Benchmark for MnAu2Al (Fm-3m)

Lattice constant a: calculated: DFT-PBEsol 6.314 Å; DFT-PBE 6.386 Å | lab: 6.36 Å (L21, 298 K)
Net moment: calculated: DFT (r2SCAN) 1.032 μB/atom; rSCAN 1.017 μB/atom; LDA (VWN) 0.954 μB/atom; revPBE 0.976 μB/atom; DFT-PBEsol 0.958 μB/atom; PW91 0.988 μB/atom; RPBE 0.981 μB/atom; DFT-PBE 0.974 μB/atom; DFT (LDA) 0.941 μB/atom; PBE+SOC 0.952 μB/atom | lab: 1.05 μB (saturation moment per atom, L2_1); 0.775 μB (saturation moment per atom)